First-principles data

r²SCAN+rVV10 predicts that a parallel bilayer of GeI2 with its upper layer shifted 5/6 of the cell's long diagonal from AbC CaB stacking (sites lettered from the bottom, anions in capitals, AbC AbC is at 1/3) (remark: not checked against measurements) has a stacking energy relative to AbC AbC of 46.86 meV per unit cell and a vertical separation between the closest atomic planes of neighboring layers of 3.852 angstrom.

HSE06-D3(BJ) on r²SCAN+rVV10 geometries gives a parallel MgBr₂ on ZrSe₂ bilayer at the 50% point between AbC AbC and AbC BcA stacking (sites lettered from the bottom, anions in capitals, strained to a common lattice) (remark: not checked against measurements; sensitive to the layer spacing, which this method didn't relax) a stacking energy relative to AbC AbC of 24.94 meV per unit cell.

LDA gives PtSSe stacked AbC CaB on a SnS₂ layer, its S side down and Se side up (S-Pt-Se) (sites lettered from the bottom, anions in capitals, strained to a common lattice) (remark: not checked against measurements) a stacking energy relative to AbC AbC of 115.14 meV per unit cell, a vertical separation between the closest atomic planes of neighboring layers of 3.575 angstrom and a potential step ΔV (upper minus lower vacuum) of 615.3 mV.

optB86b-vdW predicts that bilayer CdI₂ (parallel, AbC BcA stacking) (sites lettered from the bottom, anions in capitals) (remark: not checked against measurements; sensitive to the choice of valence shells) has a stacking energy relative to AbC AbC of 4.19 meV per unit cell and a vertical separation between the closest atomic planes of neighboring layers of 3.442 angstrom.

optB86b-vdW gives a parallel bilayer of CdI2-type ZnCl2 on PtS2 midway between AbC AbC and AbC BcA stacking (sites lettered from the bottom, anions in capitals, strained to a common lattice) (remark: not checked against measurements) a stacking energy relative to AbC AbC of 13.81 meV per unit cell, a vertical separation between the closest atomic planes of neighboring layers of 3.147 angstrom and a potential step ΔV (upper minus lower vacuum) of 151.1 mV.

r²SCAN+rVV10 predicts that a bilayer of HfSSe (S-Hf-Se from the bottom) midway between AbC AbC and AbC BcA stacking (sites lettered from the bottom, anions in capitals) (remark: not checked against measurements) has a stacking energy relative to AbC AbC of 23.69 meV per unit cell, a vertical separation between the closest atomic planes of neighboring layers of 3.237 angstrom and a potential step ΔV (upper minus lower vacuum) of -103.8 mV.

r²SCAN+rVV10 gives a parallel bilayer of MgCl2 on PtSe2 with its upper layer shifted 5/6 of the cell's long diagonal from AbC CaB stacking (sites lettered from the bottom, anions in capitals, strained to a common lattice, AbC AbC is at 1/3) (remark: not checked against measurements) a stacking energy relative to AbC AbC of 32.45 meV per unit cell, a vertical separation between the closest atomic planes of neighboring layers of 3.564 angstrom and a potential step ΔV (upper minus lower vacuum) of 103.9 mV.